Crystal	Symmetry	Case	Functional	Remark	Result
ruthenium–lead neutral-atom pair in isolation	-	lowest electronic state found, relative to the separate atoms	scalar-relativistic LDA	not checked against measurements	two-body interaction energy at 0.9 Å separation 467.1 eV; two-body interaction energy at 1 Å separation 295.4 eV
surface reaction CH3CH2NHCH3_ads → CH3CHNHCH3_ads + H_ads on single-crystal Ir(111)	-	-	r²SCAN+rVV10//rev-vdW-DF2	the same calculation in rev-vdW-DF2 missed its lab check	Ea from the adsorbed reactant 0.67 eV; TS energy vs. gas-phase reactant -1.17 eV
dissociative electron ionisation of an isolated HfF2(NH2) molecule giving neutral HfF(NH2), F⁺ and 2 outgoing electrons	-	-	B2GP-PLYP-D3(BJ)//ωB97X-D3(BJ)	not checked against measurements; the spin-orbit correction may lower a closed shell slightly too much	minimum energy thermochemically required for the reaction at 0 K 24.11 eV
amorphous WO3 with 4.1 × 10¹⁴ OH/cm² (model of W native oxide)	-	reaction O-H* + Hf(MeCp)2Me2 → O-Hf(MeCp)2Me* + CH4 (Hf(MeCp)2Me2 = dimethylbis(methylcyclopentadienyl)hafnium), 1.46 nm² cell, gas at 10 Pa	transition-state theory on optB88-vdW//r²SCAN+rVV10	not checked against measurements; one patch of a glass that a learned potential made	Arrhenius-form activation energy for release of the gaseous product from the surface at 250 °C 0.12 eV; decadic logarithm of the rate constant for release of the gaseous product from the surface in s⁻¹ at 250 °C 12.1
surface reaction MoOF3_ads → MoOF2_ads + F_ads on single-crystal Mo(111)	-	-	RPBE//rev-vdW-DF2	this method puts whole depositions too far uphill	ΔE of reaction with adsorbates at infinite separation -0.76 eV
gaseous NS⁺	-	singlet, cation of: nitrogen monosulfide	ωB97X-D3(BJ)	-	r(N-S) 1.418 angstrom
O vacancy with added H near the interface of Al2O3 on GaN(0001)	-	0.8 Å into the amorphous Al2O3 from interface 1, the Ga face, (0001), of GaN against Al2O3	HSE06	one site in one model; not checked against measurements	energy released on binding a free H atom, with the defect in charge state +1 both before and after 3.56 eV; H removal energy referenced to the free atom at EF = Ev + Eg of GaN (positive if bound) 2.17 eV
zinc–tungsten neutral-atom pair in isolation	-	lowest electronic state found, relative to the separate atoms	scalar-relativistic Hartree-Fock	not checked against measurements	two-body interaction energy at 0.35 Å separation 7796.1 eV; two-body interaction energy at 0.4 Å separation 5256.7 eV; two-body interaction energy at 0.45 Å separation 3676.5 eV; two-body interaction energy at 0.5 Å separation 2640.7 eV; two-body interaction energy at 0.6 Å separation 1409.3 eV; two-body interaction energy at 0.7 Å separation 764.7 eV
reaction Al(CH3)2* + CuI* → Al(CH3)2I* + Cu* on Cu(111)	-	-	rev-vdW-DF2	this method puts whole depositions too far uphill	ΔE of reaction with adsorbates at infinite separation -0.07 eV
3C-SiC	F-43m	silicon self-interstitial (Si_i), in its lowest form at each charge	HSE06	not checked against measurements	thermodynamic transition level ε(+4/+3) relative to the valence band maximum at a hydrostatic volumetric strain of -1.5% 1.466 eV; thermodynamic transition level ε(+4/+3) relative to the valence band maximum at a hydrostatic volumetric strain of +1.5% 1.502 eV; Ev-referenced +4/+3 charge-state transition energy at -2% biaxial strain in the (001) plane, most favourable orientation 1.296 eV; Ev-referenced +4/+3 charge-state transition energy at +2% biaxial strain in the (001) plane, most favourable orientation 1.239 eV; Fermi level above EV at which the stable charge state changes between +4 and +3, for the lowest-energy defect orientation at -1% strain under uniaxial stress along [110] 1.393 eV; Fermi level above EV at which the stable charge state changes between +4 and +3, for the lowest-energy defect orientation at +1% strain under uniaxial stress along [110] 1.435 eV
atomic F adsorbed on Si0.5Ge0.5(100)-(2×1), with one H on each dimer atom	-	coverage 0.82 per nm²	ωB97M-V//r²SCAN+rVV10	not checked against measurements; one random arrangement of the alloy; a bond of the surface opens	adsorption energy (negative if bound) -3.88 eV; adsorption energy relative to ½ F2 -3.06 eV
reaction TaCp2* → Ta(Cp)* + (Cp)* on Si-terminated TaSi2(10-12)	-	-	harmonic transition-state theory on r²SCAN+rVV10//rev-vdW-DF2	the same calculation in rev-vdW-DF2 missed its lab check on barriers; the surface itself rearranges; the barrier may be far too high, as the path may not begin at the reactant's lowest pose	200 °C forward rate constant, log10(k/s⁻¹) 10.7; 300 °C forward rate constant, log10(k/s⁻¹) 11.1; 400 °C forward rate constant, log10(k/s⁻¹) 11.3; log10 of the reverse rate constant in s⁻¹ at 300 °C, per site at unit coverages -0.3
GeH4 + GeH2 → GeH3GeH3 (insertion, gas phase)	-	-	PW6B95-D3(BJ)//ωB97X-D3(BJ)	-	reaction enthalpy ΔHr (298 K) -184.6 kJ/mol
the reaction CH2NH* → CHNH* + H* on Si/Ti-terminated C54-TiSi2(131) (axes a < b < c)	-	-	rev-vdW-DF2	not checked against measurements	ΔE of reaction with adsorbates at infinite separation 0.14 eV
hcp Os (22-43)[1-100] symmetric tilt boundary	-	-	r²SCAN + Landauer transport	this method missed its lab check	specific resistance (resistance × area) 0.835 fΩ m²; R̄ 52.6 %; ballistic Landauer conductance per unit area 0.6291 ×10¹⁵ S/m²
hexagonal GaN	-	ruthenium on the gallium site (RuGa), net spin 1 μB at charge +2 and 0 μB at charge +1	HSE06	-	double donor level (+2/+1) above Ev 0.47 eV; double donor level (+2/+1) below Ec 2.74 eV
layered hexagonal (held flat) GaN with Ca on 8.33% of the cation sites and Zr on 8.33% of the cation sites	-	stress-free, one quasi-random Ga40Ca4Zr4N48 cell	r2SCAN	not checked against measurements	a-axis length 3.403 angstrom; lattice constant c 4.718 angstrom
SiF4 over W(110) half covered by a (2×1) O adlayer in threefold hollows	-	coverage 0.88 per nm², intact	r²SCAN+rVV10	-	total Bader charge summed over the adsorbate atoms, net of nuclear charge -0.03 e; adsorbate-induced work function change 0.08 eV
TiN	Fm-3m	A step (close-packed, with a square microfacet) on the N-ended (111) surface, unreconstructed, one layer high, from the vicinal (223) surface with terraces 12.0 Å wide, lowest-energy edge termination in PBEsol at midway chemical potentials, whose least coordinated atom is N with 3 neighbours, with 0.33 fewer N atoms per period than the crystal and its terraces would have, for the N atom with 5 neighbours within 2.53 Å	PBEsol	-	z − z_bulk (z along the outward normal of the vicinal surface) -0.12 angstrom; average bond length change relative to bulk -0.6 %
hydroxylated monoclinic HfO2(-111), with 2.3 terminal OH and 2.3 bridging OH per nm²	-	band of the O-H stretch of weakly hydrogen-bonded OH bonded to two Hf (one mode per cell) at the reacting site after the step OH* + aniline → NHPh* + H2O, 1.3 nm² cell	r²SCAN+rVV10	such values missed their lab check in r2SCAN+rVV10; the product may have lower forms; rough for a hydrogen-bonded group	anharmonic wavenumber ν̃_anh (Morse approximation) 3374 1/cm
Ag(111) with adsorbed AlCl3 and no other surface species or termination layer	-	coverage 0.87 per nm², intact	r²SCAN+rVV10	-	total Bader charge summed over the adsorbate atoms, net of nuclear charge -0.19 e; adsorbate-induced work function change 0.64 eV
reaction Ni(Me-amd)* → Ni(CH3NC(CH3)NCH2)* + H* on Ni(111)	-	Me-amd: N,N'-dimethylacetamidinate	optB88-vdW//rev-vdW-DF2	this method puts whole depositions too far uphill	ΔE of reaction with adsorbates at infinite separation -0.03 eV
amorphous ternary oxide containing indium and gallium in a mole ratio of 1 to 2	-	16 non-hydroxyl O atoms (those within 4 Å of the defect) at interstitial H (charge -1; as a hydroxyl; nearest metals Ga at 2.4 Å, In at 2.5 Å, In at 2.8 Å, Ga at 2.9 Å and Ga at 3.0 Å)	r2SCAN	not checked against measurements; a learned potential made the glass; it may ionize in a larger cell; metals trap two of the electrons, and in HSE06 such forms are almost never as stable as charge +1; without the cell's charged background, about 0.2 eV higher per unit of positive charge	average initial-state O 1s core-level binding energy shift relative to the same atoms in the defect-free structure -0.06 eV
arsenic–tantalum neutral-atom pair in isolation	-	lowest electronic state found, head-on collision, by centre-of-mass energy	scalar-relativistic r²SCAN	not checked against measurements; lacks spin-orbit coupling, which matters here	distance of closest approach at 1 eV 1.791 angstrom; distance of closest approach at 3 eV 1.732 angstrom; distance of closest approach at 10 eV 1.600 angstrom; distance of closest approach at 30 eV 1.397 angstrom; distance of closest approach at 100 eV 1.134 angstrom